Calculated properties

Crystal & Space group & Functional & Cell volume per atom [Å^3/atom] \\
\hline
CdZn6Se7 & R3m & PET-OMAD-S (machine-learned potential) & 23.1 \\
Ca2AgAs & Fm-3m & BEEF-vdW & 25.2 \\